According to r2SCAN, SrRuS₃ in Pnma, no. 62 (remark: doubtful) has a G_H of 34.51 GPa, a VRH-averaged elastic modulus E of 91.04 GPa, a Poisson's ratio (Voigt–Reuss–Hill average) of 0.319, an aggregate compressional wave velocity V_P of 5.274 km s⁻¹, a polycrystalline transverse sound velocity of 2.719 km s⁻¹ and a Debye temperature from elastic constants of 332.5 K. At the MACE-MPA-0 (machine-learned potential) level, VGa₄ in Im3̄m, no. 229 shows a G_H of 43.19 GPa, a VRH-averaged elastic modulus E of 108.0 GPa, a second-order elastic constant C11 of 104.0 GPa, a second-order elastic constant C12 of 55.97 GPa, a second-order elastic constant C44 of 63.91 GPa and a highest Gamma-point phonon wavenumber of the calculated cell of 275.1 cm-1. At the MACE-MPA-0 (machine-learned potential) level, PbCuSbTe₃ in P2₁/m, no. 11 shows a G_H of 10.88 GPa, a VRH-averaged elastic modulus E of 26.98 GPa, a Poisson's ratio (Voigt–Reuss–Hill average) of 0.241, an aggregate compressional wave velocity V_P of 2.187 km s⁻¹, a polycrystalline transverse sound velocity of 1.278 km s⁻¹ and a Debye temperature from elastic constants of 132.6 K. According to PET-OMat-S (machine-learned potential), Ti2Fe in I4/mmm has a G_H of 59.21 GPa, a VRH-averaged elastic modulus E of 156.5 GPa, a second-order elastic constant C11 of 282.9 GPa, a second-order elastic constant C12 of 69.17 GPa, a second-order elastic constant C13 of 94.70 GPa and a second-order elastic constant C33 of 233.2 GPa. According to PBEsol, Ba₄SrCaN₂Bi₂ in Cmmm, no. 65 has a G_H of 30.53 GPa, a VRH-averaged elastic modulus E of 74.04 GPa, a Poisson's ratio (Voigt–Reuss–Hill average) of 0.213, an aggregate compressional wave velocity V_P of 3.695 km s⁻¹, a polycrystalline transverse sound velocity of 2.232 km s⁻¹ and a Debye temperature from elastic constants of 235.3 K. According to rVV10, Sr2TeI2 in R-3m has a G_H of 9.91 GPa, a VRH-averaged elastic modulus E of 25.42 GPa, a second-order elastic constant C11 of 37.80 GPa, a second-order elastic constant C12 of 11.43 GPa and a second-order elastic constant C13 of 13.01 GPa. According to MACE-MPA-0+D3(BJ) (machine-learned potential), TiW2O8 in P-3m1 has a G_H of 11.46 GPa, a VRH-averaged elastic modulus E of 32.12 GPa, a second-order elastic constant C11 of 118.3 GPa, a second-order elastic constant C12 of 74.27 GPa, a second-order elastic constant C13 of 29.80 GPa and a second-order elastic constant C33 of 52.89 GPa. According to MACE-MPA-0 (machine-learned potential), Co₃Si in Pm3̄m, no. 221 has a G_H of 76.77 GPa, a VRH-averaged elastic modulus E of 207.7 GPa, a second-order elastic constant C11 of 282.6 GPa, a second-order elastic constant C12 of 211.5 GPa, a second-order elastic constant C44 of 127.7 GPa and a Poisson's ratio (Voigt–Reuss–Hill average) of 0.353. At the PBEsol level, CaSnS3 in Cmcm (on the lattice of SrSnS3) shows a G_H of 25.99 GPa, a VRH-averaged elastic modulus E of 65.57 GPa, a Poisson's ratio (Voigt–Reuss–Hill average) of 0.262, an aggregate compressional wave velocity V_P of 4.618 km s⁻¹ and a polycrystalline transverse sound velocity of 2.624 km s⁻¹. According to PET-OMat-S (machine-learned potential), VNi2Al in Fm-3m has a G_H of 53.73 GPa, a VRH-averaged elastic modulus E of 146.6 GPa, a second-order elastic constant C11 of 205.8 GPa, a second-order elastic constant C12 of 166.9 GPa, a second-order elastic constant C44 of 103.0 GPa and a Poisson's ratio (Voigt–Reuss–Hill average) of 0.364. At the PET-OMat-S (machine-learned potential) level, Ga₃Sc₂In₂N₇ in I4/mmm, no. 139 shows a G_H of 108.9 GPa, a VRH-averaged elastic modulus E of 270.5 GPa, a second-order elastic constant C11 of 334.1 GPa, a second-order elastic constant C12 of 47.35 GPa, a second-order elastic constant C13 of 132.9 GPa and a second-order elastic constant C33 of 284.3 GPa. At the SG4 level, Ge4SeTe3 in Cm shows a G_H of 36.87 GPa, a VRH-averaged elastic modulus E of 88.43 GPa, a Poisson's ratio (Voigt–Reuss–Hill average) of 0.199, an aggregate compressional wave velocity V_P of 3.925 km s⁻¹ and a polycrystalline transverse sound velocity of 2.405 km s⁻¹. According to r2SCAN, Zr₄Se₃S in C2, no. 5 has a G_H of 82.58 GPa, a VRH-averaged elastic modulus E of 204.7 GPa, a Poisson's ratio (Voigt–Reuss–Hill average) of 0.240, an aggregate compressional wave velocity V_P of 5.992 km s⁻¹, a polycrystalline transverse sound velocity of 3.506 km s⁻¹ and a Debye temperature from elastic constants of 429.4 K. At the PET-OMat-S (machine-learned potential) level, Zr₂W₃TiC₆ in P4mm, no. 99 shows a G_H of 158.0 GPa, a VRH-averaged elastic modulus E of 398.7 GPa, a second-order elastic constant C11 of 473.4 GPa, a second-order elastic constant C12 of 221.1 GPa, a second-order elastic constant C13 of 126.6 GPa and a second-order elastic constant C33 of 614.7 GPa. At the MACE-MPA-0 (machine-learned potential) level, Sr2RuPdZn in Imm2 shows a G_H of 23.98 GPa, a VRH-averaged elastic modulus E of 62.44 GPa, a Poisson's ratio (Voigt–Reuss–Hill average) of 0.302, an aggregate compressional wave velocity V_P of 3.680 km s⁻¹, a polycrystalline transverse sound velocity of 1.961 km s⁻¹ and a Debye temperature from elastic constants of 226.6 K. According to PET-OMat-S (machine-learned potential), K₂FeO₄ in Cmcm, no. 63 has a G_H of 9.41 GPa, a VRH-averaged elastic modulus E of 25.21 GPa, a Poisson's ratio (Voigt–Reuss–Hill average) of 0.340, an aggregate compressional wave velocity V_P of 3.925 km s⁻¹, a polycrystalline transverse sound velocity of 1.933 km s⁻¹ and a Debye temperature from elastic constants of 243.6 K. According to HSE06, LuCr₂AlO₆ in R3, no. 146 has a G_H of 108.7 GPa, a VRH-averaged elastic modulus E of 279.2 GPa, a second-order elastic constant C11 of 374.4 GPa, a second-order elastic constant C12 of 171.4 GPa, a second-order elastic constant C13 of 138.3 GPa and a second-order elastic constant C33 of 314.3 GPa. According to r2SCAN, K2MnSe2 in Ibam (remark: not the ground state) has a G_H of 10.07 GPa, a VRH-averaged elastic modulus E of 26.46 GPa, a highest spin moment of any atom of 4.428 Bohr magnetons, a Poisson's ratio (Voigt–Reuss–Hill average) of 0.314, an aggregate compressional wave velocity V_P of 3.430 km s⁻¹ and a polycrystalline transverse sound velocity of 1.785 km s⁻¹. At the MACE-MPA-0 (machine-learned potential) level, SrZnS₂O₈ in P3̄, no. 147 shows a G_H of 23.11 GPa, a VRH-averaged elastic modulus E of 57.16 GPa, a second-order elastic constant C11 of 69.19 GPa, a second-order elastic constant C12 of 8.61 GPa, a second-order elastic constant C13 of 26.20 GPa and a second-order elastic constant C33 of 68.17 GPa. At the PET-OMat-S (machine-learned potential) level, Mn₂CoSi in F4̄3m, no. 216 (remark: doubtful: the cell is unstable against strain in DFT) shows a G_H of 115.0 GPa, a VRH-averaged elastic modulus E of 291.9 GPa, a second-order elastic constant C11 of 314.6 GPa, a second-order elastic constant C12 of 159.4 GPa, a second-order elastic constant C44 of 149.7 GPa and a Poisson's ratio (Voigt–Reuss–Hill average) of 0.270. At the PET-OMat-S (machine-learned potential) level, ZrPtSi in P6₃mc, no. 186 shows a G_H of 68.77 GPa, a VRH-averaged elastic modulus E of 180.4 GPa, a second-order elastic constant C11 of 263.5 GPa, a second-order elastic constant C12 of 144.1 GPa, a second-order elastic constant C13 of 110.2 GPa and a second-order elastic constant C33 of 202.6 GPa. According to MACE-MPA-0 (machine-learned potential), Mn6CN2 in P-31m (at 10 GPa) has a G_H of 105.3 GPa, a VRH-averaged elastic modulus E of 271.3 GPa, a second-order elastic constant C11 of 320.0 GPa, a second-order elastic constant C12 of 141.7 GPa, a second-order elastic constant C13 of 158.1 GPa and a second-order elastic constant C33 of 381.0 GPa. According to LDA, LiSbS in P2₁/m, no. 11 has a G_H of 21.57 GPa, a VRH-averaged elastic modulus E of 53.78 GPa, a Poisson's ratio (Voigt–Reuss–Hill average) of 0.247, an aggregate compressional wave velocity V_P of 3.995 km s⁻¹, a polycrystalline transverse sound velocity of 2.316 km s⁻¹ and a Debye temperature from elastic constants of 272.6 K. At the PET-OMat-S (machine-learned potential) level, Hg4SSe3 in P3m1 shows a G_H of 14.79 GPa, a VRH-averaged elastic modulus E of 39.78 GPa, a second-order elastic constant C11 of 63.68 GPa, a second-order elastic constant C12 of 35.74 GPa, a second-order elastic constant C13 of 28.90 GPa and a second-order elastic constant C33 of 70.48 GPa. According to MACE-MPA-0 (machine-learned potential), MnFe4Pt3Pd4 in Pmmm (on the lattice of MnFe4Pt3Ni4) has a G_H of 118.6 GPa, a VRH-averaged elastic modulus E of 313.7 GPa, a Poisson's ratio (Voigt–Reuss–Hill average) of 0.323, an aggregate compressional wave velocity V_P of 5.720 km s⁻¹, a polycrystalline transverse sound velocity of 2.925 km s⁻¹ and a Debye temperature from elastic constants of 416.3 K. At the MACE-MPA-0 (machine-learned potential) level, BaVO₃ in P2₁/m, no. 11 shows a G_H of 24.24 GPa, a VRH-averaged elastic modulus E of 63.51 GPa, a Poisson's ratio (Voigt–Reuss–Hill average) of 0.310, an aggregate compressional wave velocity V_P of 4.511 km s⁻¹, a polycrystalline transverse sound velocity of 2.368 km s⁻¹ and a Debye temperature from elastic constants of 300.0 K. According to SevenNet-l3i5 (machine-learned potential), GdNbS₄ in C2/c, no. 15 has a G_H of 25.61 GPa, a VRH-averaged elastic modulus E of 68.08 GPa, a Poisson's ratio (Voigt–Reuss–Hill average) of 0.329, an aggregate compressional wave velocity V_P of 4.636 km s⁻¹, a polycrystalline transverse sound velocity of 2.341 km s⁻¹ and a Debye temperature from elastic constants of 277.2 K. At the MACE-MPA-0 (machine-learned potential) level, Mg₄S₂SeTe in P3m1, no. 156 shows a G_H of 15.56 GPa, a VRH-averaged elastic modulus E of 41.81 GPa, a second-order elastic constant C11 of 65.47 GPa, a second-order elastic constant C12 of 35.84 GPa, a second-order elastic constant C13 of 32.10 GPa and a second-order elastic constant C33 of 70.11 GPa. At the MACE-MPA-0 (machine-learned potential) level, YCoZn₄ in F4̄3m, no. 216 shows a G_H of 48.03 GPa, a VRH-averaged elastic modulus E of 124.8 GPa, a second-order elastic constant C11 of 154.6 GPa, a second-order elastic constant C12 of 78.11 GPa, a second-order elastic constant C44 of 55.92 GPa and a Poisson's ratio (Voigt–Reuss–Hill average) of 0.299. According to SevenNet-0 (machine-learned potential), Ti6Tl2O in Fm-3m has a G_H of 29.67 GPa, a VRH-averaged elastic modulus E of 83.08 GPa, a second-order elastic constant C11 of 158.3 GPa, a second-order elastic constant C12 of 128.9 GPa, a second-order elastic constant C44 of 47.34 GPa and a Poisson's ratio (Voigt–Reuss–Hill average) of 0.400. According to EAM (force field), FeCo3Pd in Imm2 has a G_H of 49.52 GPa, a VRH-averaged elastic modulus E of 135.1 GPa, a Poisson's ratio (Voigt–Reuss–Hill average) of 0.364, an aggregate compressional wave velocity V_P of 4.991 km s⁻¹, a polycrystalline transverse sound velocity of 2.305 km s⁻¹ and a Debye temperature from elastic constants of 336.9 K. At the MACE-MPA-0 (machine-learned potential) level, TiNb₂AlC₂ in P6₃/mmc, no. 194 (in the TiMo₂AlC₂ lattice) shows a G_H of 156.2 GPa, a VRH-averaged elastic modulus E of 402.4 GPa, a second-order elastic constant C11 of 520.4 GPa, a second-order elastic constant C12 of 244.9 GPa, a second-order elastic constant C13 of 215.0 GPa and a second-order elastic constant C33 of 469.1 GPa.